First-principles data

| Formula | Space group | System | Theory | Remark | Result | measured |
|---|---|---|---|---|---|---|
| PbBe15Se8S8 | Fmm2 | - | r2SCANh | - | calculated band gap E_g 1.9 eV | - |
| Fe₃Co₂ | R3̄m | - | r2SCAN meta-GGA | - | largest site-resolved magnetic moment 3.00 Bohr magnetons; net magnetization 2.47 T; abs((N_↑ − N_↓)/(N_↑ + N_↓)) at E_F 37 %; FM stabilisation energy against the most favourable competing order 231 meV per magnetic atom | Co0.4Fe0.6 (alloy): saturation magnetisation 2.43 T (film, electrodeposited with boron reducer, annealed at 200 C) |
| CuMg₂V₂O₈ | P2₁/c | (101)-oriented surface | r2SCAN+U | - | surface energy per unit area 0.9 J/m2 | - |
| Th3MgBi5 | P63/mcm | - | r2SCAN+rVV10 | - | magnetic moment per atom 0.0 Bohr magnetons per atom | - |
| calciotantite (CaTa₄O₁₁) | - | interstitial hydrogen atom | r2SCAN, against HSE06's band edges | - | position of the defect's donor level below E_CBM 0.77 eV; acceptor transition level relative to the valence band maximum 4.33 eV; trap depth of the deepest defect level, relative to the nearest band edge 0.77 eV; defect formation energy of the +1 hydrogen interstitial at the valence band edge with respect to gaseous H₂ -2.42 eV | - |
| Li3LaAs2 | P-3m1 | - | QSGW with the vertex | - | quasiparticle band gap from QSGW including vertex corrections 0.84 eV; vertex-corrected QSGW direct band gap 1.35 eV | - |
| TiTa₂C₂ | C2/c | interstitial boron atom | r2SCAN meta-GGA | - | E_b of one added B atom 1.62 eV; relaxation volume of one B interstitial 4.3 Å^3; change in total magnetic moment of the cell on adding one B atom 0.00 Bohr magnetons | - |
| Pr₂MoC₂ | P4₂/mnm | - | r2SCAN meta-GGA | - | ρ 7.42 g cm⁻³; energy above the convex hull of competing phases -3 meV/atom; density of states at the Fermi level 0.46 per eV per atom | - |
| Sc₃Co₄P₄ | Immm | (121)-oriented surface | r2SCAN meta-GGA | - | surface energy per unit area 1.5 J/m2 | - |
| Sn3GeTe4 | R3m | - | r2SCAN+rVV10, Reuss's bound at 300 K | - | r2SCAN Reuss-averaged bulk modulus at room temperature 32.7 GPa | - |
| Pb2SeS | R-3m | (10-14) surface | r2SCAN+rVV10 | - | surface energy per unit area 0.4 J/m2 | - |
| CdIn₂Se₂S₂ | F4̄3m | (100)-oriented surface | r2SCAN meta-GGA | may be polar | surface energy per unit area 0.5 J/m2 | - |
| Al15RhGe16O48 | P312 | - | r2SCAN meta-GGA | - | formation energy -2.4 eV per atom | - |
| Ba₂Rh₂In | C2/c | (111̄)-oriented surface | r2SCAN+rVV10 | - | surface energy per unit area 0.7 J/m2 | - |
| Tl₂ZnSnTe₄ | I4̄2m | - | r2SCAN+rVV10 | - | bulk modulus K 28 GPa | - |
| SmUN₂ | P4/mmm | - | r2SCAN meta-GGA | - | ρ 11.21 g cm⁻³; energy above the convex hull of competing phases 57 meV/atom; density of states at the Fermi level 0.43 per eV per atom | - |
| Zr3TaN2 | Cmcm | (332) surface | r2SCAN meta-GGA | - | workfunction 3.3 eV | - |
| ScInO₃ | R3̄ | carriers: holes | HSE06 with spin-orbit coupling where it matters, at 300 K | - | HSE06 hole DOS mass 9.15 m0 | - |
| MnFe₆Co₅ | Cmmm | dilute As impurity | r2SCAN meta-GGA | - | solution energy of As relative to its pure element 0.06 eV; solution energy of As referenced to its chemical potential at saturation 0.93 eV; ΔV per As atom 2.4 Å^3 | - |
| HfPdGa2 | Pnma | - | r2SCAN meta-GGA | - | cell volume per atom 16 Å³ per atom | - |
| AgO₂ | P4₂/mnm | - | r2SCAN meta-GGA | - | ρ 6.69 g cm⁻³; atomisation energy per atom 2.58 eV per atom; density of states at the Fermi level 0.351 per eV per atom | - |
| BiSbTe3 | P2/m | interstitial S | r2SCAN+rVV10, against HSE06's band edges | - | trap depth of the deepest defect level, relative to the nearest band edge 0.17 eV | - |
| LuAl₃C₃ | P6₃/mmc | - | r2SCAN+rVV10 | - | ρ 5.75 g cm⁻³; energy above the convex hull of competing phases -87 meV/atom; atomisation energy per atom 6.05 eV per atom | - |
| Zr₁₀In₃Bi₃ | P6̄2m | - | r2SCAN meta-GGA | - | ρ 8.38 g cm⁻³; energy above the convex hull of competing phases -18 meV/atom; atomisation energy per atom 4.86 eV per atom; density of states at the Fermi level 0.54 per eV per atom | - |
| RhGeTe₄ | C2/m | - | r2SCAN+D4 | - | bulk modulus K 54 GPa | - |
| Sc₃C₄ | P4/mnc | interstitial bromine atom | r2SCAN meta-GGA | - | change in total magnetic moment of the cell on adding one Br atom 0.00 Bohr magnetons | - |
| MnPt₇Sb₂ | I4/mmm | - | r2SCAN meta-GGA | - | ρ 15.69 g cm⁻³; energy above the convex hull of competing phases 5 meV/atom; atomisation energy per atom 5.19 eV per atom; density of states at the Fermi level 0.42 per eV per atom | - |
| Ca2ZnGe2 | C2/m | - | HSE06 hybrid DFT | - | calculated band gap E_g 0.0 eV | - |
| AgCuZnSnTe4 | I-4 | - | the study of doping limits (r2SCAN, against HSE06's band edges) | - | n-type doping limit below the CBM 0.105 eV; p-type Fermi level limit above E_v -0.03 eV | - |
| YGaN₂ | Pna2₁ | - | HSE06 hybrid DFT | - | electron complexity factor (HSE06) 1; smallest principal electron effective mass (HSE06) 0.33 m0; HSE06 conduction-band effective mass in the heavy-mass direction 0.38 m0; min[E_CB2(k) − E_CB1(k)] for k near the CBM (HSE06) 0.37 eV; assured N_v*K* for electrons (HSE06) 1; assured conduction-band density of states effective mass at the HSE06 level 0.35 m0 | - |
| CeFe₂Si₂ | I4/mmm | - | r2SCAN meta-GGA | - | ρ 6.22 g cm⁻³; energy above the convex hull of competing phases -28 meV/atom; atomisation energy per atom 5.04 eV per atom; density of states at the Fermi level 0.53 per eV per atom | - |
| TmIr | Pm-3m | (211) surface | r2SCAN meta-GGA | - | surface energy per unit area 1.9 J/m2 | - |